First-principles data

r²SCAN predicts that HfO8Zr3 (No. 25) (+1% strain applied along the [001] axis) has a longest distance from O to its first shell of neighbours of 2.646 Å and a mean transverse strain of -0.103 %.

r²SCAN gives F6InMnNa (No. 150) a largest spin moment on one atom of 4.640 μB.